Within DFT-HSE06, interstitial F in cubic BAs (F-43m) (remark: a lower state may be missing; this method missed its lab check) is found to have a highest stable charge of 1 e and a lowest stable charge of -1 e.
Within collision-limit rate theory on r²SCAN-D4//ωB97X-D3(BJ), the gas-phase reaction CoCp(CO) + SiH(OSiH3)3 → CoH(Si(OSiH3)3)Cp(CO) (second reactant: a molecular model of a hydride; surface modeled: silica) (remark: not checked against measurements; no saddle was found, and the real rate may be far lower; needs a change of spin, so may be far slower; the bond is only partly broken in the product) is found to have a log10 of an upper bound on the rate constant in cm³ molecule⁻¹ s⁻¹ (100 °C, singlet path, high-pressure limit) of -9.6, a log10 of an upper bound on the rate constant in cm³ molecule⁻¹ s⁻¹ (200 °C, singlet path, high-pressure limit) of -9.6, a log10 of an upper bound on the rate constant in cm³ molecule⁻¹ s⁻¹ (300 °C, singlet path, high-pressure limit) of -9.5 and a log10 of an upper bound on the rate constant in cm³ molecule⁻¹ s⁻¹ (400 °C, singlet path, high-pressure limit) of -9.5.
Within ωB97M-V//r²SCAN+rVV10, the reaction O-H* + Hf(NMe2)4 → O-Hf(NMe2)3* + HNMe2 (Hf(NMe2)4 = tetrakis(dimethylamido)hafnium) at a full inhibitor layer of ethanol (bound by EtOH + OH* → C2H5O* + H2O; 5.4 per nm²), less one molecule per cell, on amorphous Al₂O₃ surface with an OH density of 7.2 nm⁻² (1.11 nm² periodic slab model) (remark: not checked against measurements; from a constrained structure, not a true saddle; one patch of a glass that a learned potential made; the slab has a lower form) is found to have a transition-state energy (relative to the separated reactants) of 0.47 eV and an activation barrier (from the adsorbed state) of 1.47 eV.
Within DFT-r2SCAN, an O atom (neighbours Zn at 1.91 Å (which has 4 O), In at 2.07 Å (4 O), In at 2.20 Å (5 O); 2.87 Å from the defect) at an O vacancy (charge 0; the missing O was bonded to 3 In; nearest metals In at 1.8 Å, In at 1.9 Å, In at 2.3 Å, Ga at 3.2 Å and Zn at 3.6 Å) in low-density a-InGaZnO₄ model with ρ = 4.75 g·cm⁻³ (remark: not checked against measurements; a learned potential made the glass; with the core hole its sign may differ) is found to have an initial-state O 1s binding-energy shift (relative to its element's mean in the defect-free film) of -0.11 eV and an initial-state O 1s binding-energy shift (relative to the same atom without the defect) of 0.22 eV.
V_O with added H near the a-Al₂O₃/a-InGaZnO₄ interface (2.4 Å deep in a-InGaZnO₄, measured from interface 1) was studied in DFT-HSE06 (remark: one site in one model; one charge is only metastable; the passivant doesn't stay bonded at the defect; a nearby site is lower; a lower state of another sort isn't counted; includes a wider rearrangement of the stack; its depth differs with its charge; this method missed its lab check), where its transition level above valence band of amorphous InGaZnO4 (+3/+2) equals 4.73 eV.
The reaction 1/2 O2(g) → O(surface) on copper (110) surface, bare before adsorption, with 22.3 × 10¹⁴ O atoms/cm² adsorbed (in-plane supercell area: 0.72 nm2) was studied in r²SCAN+rVV10 (remark: this method missed its lab check; a rebuilt layer, which a real surface needn't reach; r2SCAN+rVV10's magnetism here may be an artefact), where its mean reaction energy (from zero up to this coverage) equals -1.60 eV and its mean reaction energy (from 16.7 per nm² up to this coverage) equals -1.49 eV.
Within ωB97X-D3(BJ), gaseous SiH3SiH2I is found to have a dipole moment of 1.35 D.
Within transition-state theory on PBE0-D3(BJ), the gas-phase reaction Si(iBu)F3 → SiHF3 + Me2C=CH2 (remark: not checked against measurements) is found to have a log10 of the high-pressure rate constant in s⁻¹ (200 °C) of -20.0, a log10 of the high-pressure rate constant in s⁻¹ (300 °C) of -14.2 and a log10 of the high-pressure rate constant in s⁻¹ (400 °C) of -10.2.
Within LAK on r²SCAN geometries, an O vacancy (charge +1; the missing O was bonded to 2 In and 1 Zn; nearest metals In at 2.0 Å, In at 2.1 Å, Zn at 2.3 Å, Zn at 2.9 Å and Ga at 3.6 Å) in amorphous In-Ga-Zn oxide (In:Ga:Zn = 2:1:2) (remark: not checked against measurements; a learned potential made the glass; it may ionize in a larger cell; this form is never the stable one in HSE06) is found to have a standard deviation of the whole ESR pattern from In, Ga and H hyperfine splittings of 192.1 mT, a standard deviation of the whole ESR pattern from In, Ga and H hyperfine splittings (without the nucleus that adds most) of 68.4 mT and a participation ratio of the spin (as a share of a cell of about 160 atoms) of 0.091.
Within optB86b-vdW, a stack of α-In2Se3-type In2S3 (fourfold side down), α-In2Se3-type In2S3 (fourfold side up) and α-In2Se3-type In2S3 (fourfold side down) (bottom to top) in AbBcA BcAaB AbBcA stacking (stacking sequence read from the bottom up, capital letters denote anions) (remark: not checked against measurements) is found to have a valence band maximum relative to the vacuum above of -7.028 eV and a conduction band minimum relative to the vacuum above of -6.241 eV.
Within B2GP-PLYP-D3(BJ)//ωB97X-D3(BJ), the gas-phase electron-impact dissociative ionization e + AlF(OH) → AlF⁺ + OH + 2e (remark: not checked against measurements) is found to have a thermochemical threshold energy at 0 K of 12.89 eV.
The reaction O-H* + Ti(NMe2)4 → O-Ti(NMe2)3* + HNMe2 (Ti(NMe2)4 = tetrakis(dimethylamido)titanium) on OH-covered Cu₂O(100) (5.6 bridging OH per nm²), a model for native Cu oxide (1.43 nm² periodic slab model) was studied in HSE06-D3(BJ)//r²SCAN+rVV10 (remark: r2SCAN+rVV10 missed its lab check on barriers), where its activation barrier (from the adsorbed state) equals 0.28 eV and its transition-state energy (relative to the separated reactants) equals -0.96 eV.
Within DFT-r2SCAN, H_i near the a-Al₂O₃/a-In₃GaZn₂O₈ interface (0.5 Å from interface 1 in a-In₃GaZn₂O₈, bonded to 1 O for q = +1 and to 1 In + 1 Zn for q = -1, E_F at the VBM of a-In₃GaZn₂O₈, relative to H₂ molecules) (remark: one site in one model; not checked against measurements) is found to have a formation energy (charge 0) of 2.23 eV and a formation energy (charge -1) of 2.86 eV.
Within ωB97M-V/SMD//B3LYP-D4, the aqueous cleavage of the Si-Si bond of SiH(OSiH3)2-SiH3 (a cluster model of silicon's native oxide) by HF (associative pathway, 3 additional explicit waters, etchant concentration 1 mol/L) (remark: this method missed its lab check) is found to have a Gibbs energy of the reactant complex relative to the separated reactants (25 °C) of 36.4 kJ/mol, a Gibbs energy of the first transition state relative to the separated reactants (Si-F forms and 2 H transfers, 25 °C) of 48.6 kJ/mol, a Gibbs energy of the first intermediate relative to the separated reactants (adduct, 25 °C) of 48.5 kJ/mol, a Gibbs energy of the second transition state relative to the separated reactants (Si-Si breaks, 25 °C) of 89.1 kJ/mol, a Gibbs energy of the second intermediate relative to the separated reactants (with the bond broken and a new group on the center, 25 °C) of 64.7 kJ/mol and a Gibbs energy of the product complex relative to the separated reactants (25 °C) of -108.1 kJ/mol.
the gas-phase dissociation HfCl3(NiPr2)⁺ → HfCl3 + NiPr2⁺ (rearranged) was studied in ωB97M-V//ωB97X-D3(BJ) (remark: not checked against measurements), where its dissociation energy at 0 K equals 1.19 eV.
the gas-phase reaction Mo(CO)5 + SiH3NHSiH3 → MoH(N(SiH3)2)(CO)5 (second reactant: a molecular model of an imide bridge; surface modeled: silicon nitride) was studied in ωB97X-D3(BJ), where its activation entropy at 298 K and 1 bar (from separated reactants, singlet path) equals -189.0 J/(mol K) and its zero-point contribution to the activation enthalpy (from separated reactants, singlet path) equals -8.1 kJ/mol.